Calculated properties

Within GGA-PBEsol, the (001) surface of Y3Cu2Zn4 (space group C2/m) (15.1 Å film) is found to have a surface energy of 1.08 J/m^2. orthorhombic Ni2Co5Rh (space group Pmmn) was studied in mBEEF, where its D(E) averaged from about 0.4 eV below to about 0.4 eV above EF equals 0.724 states/eV per atom, its near-EF spin polarization equals -62.09 % and its highest spin moment of any atom equals 1.995 μ_B. Within r2SCAN+D3(BJ)+SOC, orthorhombic AlInLa (space group Pnma) is found to have a D(E) averaged from about 0.4 eV below to about 0.4 eV above EF of 0.638 states/eV per atom. Al_{Si} (next to 4 Co and 6 Si) in rhombohedral CoRuMoSi3 (space group R3m) (site fraction 1/18) was studied in r²SCAN, where its D(E) averaged from about 0.4 eV below to about 0.4 eV above EF equals 0.350 states/eV per atom. hexagonal Sn3Au2 (space group P63/mmc) was studied in HSE (remark: doubtful), where its D(E) averaged from about 0.4 eV below to about 0.4 eV above EF equals 0.345 states/eV per atom. A free-standing 2D crystal of monoclinic SnH2F2 (space group P21) (layer count 2) was studied in rVV10, where its distance between the outermost atomic planes equals 12.38 Å and its avg. interlayer spacing equals 5.739 Å. A slab model of the (11-20) surface of HgSrO2 (ca. 12 Å thick) was studied in HSEsol, where its computed bandgap equals 3.51 eV. Hg_{Ga} in hexagonal Al3Ga2Sr2Ba (space group P63/mmc) (site fraction 1/8) was studied in PET-OMat-S (machine-learned potential), where its substitution energy E_sub equals 0.13 eV. triclinic CoHgC4N4Se4 (space group P1) was studied in r2SCAN+rVV10, where its highest spin moment of any atom equals 2.478 μ_B. rhombohedral Sn2RbKO3 (space group R-3m) was studied in DFT-LDA, where its directionally averaged hole effective mass (harmonic mean) equals 0.200 mₑ. Li2Cu6ZrTiTe8 (space group F-43m) was studied in rSCAN, where its conduction-band effective mass equals 1.65 mₑ. Within r²SCAN, Bi substituting for Si in CrFeSi (space group F-43m) (1 in 16) is found to have a lattice constant a of 5.351 Å, an average distance from the dopant site to its 4 nearest neighbors of 2.479 Å and a relative change in mean atomic volume of 2.280 %.